Simulation summary

When an O vacancy in an m-HfO2(010) stack contacted on both sides by TiN(001) electrodes (9.9 angstrom from the electrode's outer atomic plane at interface no. 2, inside monoclinic HfO2, bonding partners 3 Hf, 9.4×10¹³ per square centimetre) is calculated with r2SCAN meta-GGA (remark: one site in one model; not checked against measurements), the E^f at EF of the metal electrode, vs. O2 molecules is 6.80 eV, the scavenging energy of this site's O into the electrode onto an inner N site, the displaced N moving towards or into the interface (negative if favorable) is 6.89 eV, the oxygen scavenging energy of this site, with the O filling an existing N vacancy of the electrode (negative = favorable) is 2.23 eV and the ΔE(O: this site → nearer interface), negative if favorable is 0.92 eV.